Calculated properties

Formula  Symmetry  Theory  Incompressibility [GPa]
barium gallium germanide Ba3Ga2Ge2  Immm  MACE-MPA-0 (machine-learned potential)  34